Computed values

Crystal; Symmetry; Method; Result
Li4P2O7; #14; r²SCAN; "gap slope with pressure 78.1 meV/GPa; theoretical gap slope with log volume -4.63 eV; theoretical least direct gap slope with log volume -4.73 eV; hydrostatic bulk modulus 59.3 GPa"
K3LiP2O7; #20; r²SCAN; "elastic constant (C44) 22.7 GPa; elastic constant (C55) 24.7 GPa; elastic constant (C66) 27.2 GPa"
NaSrCmWO6; #216; r2SCAN shifted to the HSE06 gap; "onset of direct absorption at 10 per μm 4.57 eV; direct absorption at 589 nm 0.00 per μm; efficiency of an ideal solar cell 0.5 μm thick by direct absorption 0.0 %"
YNi2Ga3; Cmcm; r²SCAN; "permittivity at 633 nm (ε1) 0.89; permittivity at 633 nm (ε2) 16"
Ba(NO2)2·H2O; #170; r²SCAN; "electrons per atom (filled shells, Ba 5p) 6.0; band centre from the valence band top (filled shells, Ba 5p) -10.84 eV; electrons per atom (filled shells, N 2p) 2.5; band centre from the valence band top (filled shells, N 2p) -5.94 eV; electrons per atom (filled shells, H 1s) 0.4; band centre from the valence band top (filled shells, H 1s) -7.41 eV"
niobium iridium gallium antimonide (Nb2Ir2GaSb); #122; r²SCAN; formation energy -0.68 eV per atom
La3Pd4Sn4 intermetallic; #71; r²SCAN; "nearest neighbours (Pd–Sn) 2.74 Å; nearest neighbours (La–Pd) 3.17 Å"
BaZnGa intermetallic; #64; r²SCAN; "nearest neighbours (Zn–Ga) 2.53 Å; nearest neighbours (Ba–Ga) 3.59 Å"